DFT results

GaBrI2 (P-1, No. 2), at 8 GPa | HSE06+D3 | calculated smallest valence-to-conduction band gap at the same k-point 2.349 eV
BSi2As (I-42d, No. 122), under biaxial strain of +0.75% in the (001) plane | PET-MAD-S 1.6+D3(BJ) (machine-learned potential) (remark: without LO-TO splitting) | highest phonon wavenumber at q = 0 (without LO–TO splitting) 737 1/cm
Cd2OTe (I-42d), +3% biaxial strain in the (001) plane, other dimensions held | PET-OMat-S (machine-learned potential) | wavenumber of the lowest-lying optical phonon at the Brillouin zone centre (negative if imaginary) 44.44 1/cm
Sc2MgSeSTe2 (P1, No. 1) | PBEsol | formation energy per atom -1.13 eV per atom
NbC (P-62m, No. 189) | LDA | average DOS within approximately ±0.4 eV of the Fermi level 0.642 states/eV per atom
KCs2OI (P4/mmm, No. 123) | PBEsol | calculated smallest valence-to-conduction band gap at the same k-point 0.437 eV
In2AlGa3P6 (P1) | MACE-MPA-0 (machine-learned potential) | formation energy per atom -0.38 eV per atom
VAlO4 (F-43m, No. 216) | HSE06 | wavenumber of the lowest-lying optical phonon at the Brillouin zone centre (negative if imaginary) 24.62 1/cm
NiCo3Rh2 (C2/m, No. 12), uniaxially strained by +2% along [001] | SevenNet-l3i5 (machine-learned potential) (remark: without LO-TO splitting) | highest phonon wavenumber at q = 0 (without LO–TO splitting) 313 1/cm
HfZr3Pd8 (Immm) | r2SCAN | mean interatomic distance between zirconium and its 10 nearest neighbouring atoms 2.836 Å
Bi2CuRuO6 (R3, No. 146), at 6 GPa | optPBE-vdW (remark: not the ground state) | magnetic moment per atom 0.27 Bohr magnetons per atom
K5H4F (R-3m), +3.6% shear strain between [0001] and [11-20] | PBEsol | wavenumber of the lowest-lying optical phonon at the Brillouin zone centre (negative if imaginary) 48.29 1/cm
Ni (Pm-3n) | WC | magnetic moment per atom 0.59 Bohr magnetons per atom [experiment: Ni (fcc, Fm-3m): saturation moment per atom 0.6 μB]
SnInTlMgS4 (I222, No. 23) | AK13 | orientationally averaged electronic relative permittivity εr,∞ 5.788 | long-wavelength index of refraction (isotropic average) 2.406
SnSi3 (P-4m2), at 2 GPa | PBEsol on HSE06 bands + SOC (remark: doubtful) | directionally averaged electron mobility at 300 K 2033 cm²/(V s) | mobility of electrons within the basal plane at T = 300 K 1417 cm²/(V s) | c-axis electron mobility at 300 K 3264 cm²/(V s) | Tr(μh)/3 at T = 300 K 3644 cm²/(V s) | basal-plane hole mobility at 300 K 3639 cm²/(V s) | out-of-plane (c-axis) hole mobility at 300 K 3654 cm²/(V s)
Ba2OBrI (C2/m, No. 12) | PBEsol | calculated smallest valence-to-conduction band gap at the same k-point 3.461 eV
PbGeSn2S3Se (Pm, No. 6) | PBEsol | formation energy per atom -0.41 eV per atom
FeSi2 (Fm-3m) | PBEsol | average DOS within approximately ±0.2 eV of the Fermi level 0.863 states/eV per atom | average vF 4.116 10⁵ m/s
SrBaO4 (Cmmm, No. 65), under biaxial strain of -1% in the (100) plane | r2SCAN | longest Sr–X distance (X = first-shell neighbor) 2.729 Å | lattice strain perpendicular to the (100) planes 0.564 %
In2KF7 (Cmmm, No. 65) | r2SCAN | formation energy per atom -2.90 eV per atom
TiV2SiC4 (P3m1, No. 156), +2.25% strain along the [0001] axis, no transverse cell relaxation | MACE-MPA-0 (machine-learned potential) (remark: without LO-TO splitting) | highest phonon wavenumber at q = 0 (without LO–TO splitting) 575 1/cm
ScSbO4 (P2/c) | r2SCAN0 | calculated energy gap 5.94 eV
Ga3InNAs3 (Pm, No. 6) | r2SCAN | cell volume per atom 20.6 Å3/atom
Sr5TeSe4 (I4/mmm, No. 139), at 1 GPa | PET-MAD-S 1.6 (machine-learned potential) | wavenumber of the lowest-lying optical phonon at the Brillouin zone centre (negative if imaginary) 39.35 1/cm
Pb3SnC2Ge2 (Pmm2, No. 25), +1.6% biaxial strain in (001), no Poisson relaxation | HSE06 | average DOS within approximately ±0.2 eV of the Fermi level 0.216 states/eV per atom | strain energy per atom 5.521 meV per atom | average in-plane stress (tensile positive) 2.213 GPa
Al7N3Sb4 (R3) | HSE06 | formation energy per atom -0.41 eV per atom
CaSr2O2ClBr (I4mm, No. 107) | r2SCAN | εs 24.6
MgZn3Te4 (Pm) | PBEsol (remark: without LO-TO splitting) | highest phonon wavenumber at q = 0 (without LO–TO splitting) 269 1/cm
Au2Cs3I (Immm, No. 71), uniaxially strained by -2% along [001] | r2SCAN | strain energy per atom 0.477 meV per atom | longitudinal stress in uniaxial tension (+) or compression (−) -0.143 GPa
Ti2WC3 (Amm2, No. 38) | HSE12s | calculated energy gap 0.00 eV
YCuGe (P6_3mc, No. 186), at the lattice parameters of CuYSn | HISS | average DOS within approximately ±0.2 eV of the Fermi level 0.086 states/eV per atom
CuAuCs4As2 (C2/m, No. 12), uniaxially strained by -1.5% along [100] | PBEsol | wavenumber of the lowest-lying optical phonon at the Brillouin zone centre (negative if imaginary) 35.22 1/cm